Simulation summary

With r²SCAN+U, we obtain for CaNi₂O₄ (I4₁/amd) a valence band effective density of states N_v at 300 K of 2.5e+19 cm⁻³, an energy separation to the next valence band of the same spin of 0.23 eV and a separation of the valence-band edges of the two spin channels of 0.70 eV.